Computed values

Formula & Case & Functional & Remark & Vacuum-level shift on going from the negatively to the positively polarised face [eV] \\
\hline
a free-standing (001) film of 6 cation layers cut from polar orthorhombic (Pca21) ZrO2 & polar axis c, with 2 NH3 taken up on each face per 27 Å² cell, faces named by its polarization as cut & PBEsol on r2SCAN+rVV10 geometries & not checked against measurements; the film left that phase as it relaxed, and what it became depends on the search; sensitive to the arrangement of H & -1.12 \\
a free-standing (011) film of 8 cation layers cut from polar orthorhombic (Pca21) HfO2 & polar axis c, with 1 × (F⁻ added on the positive face and H⁺ added on the negative face) per 37 Å² cell & HSE06 on r2SCAN+rVV10 geometries & not checked against measurements; sensitive to the arrangement of H & 2.74 \\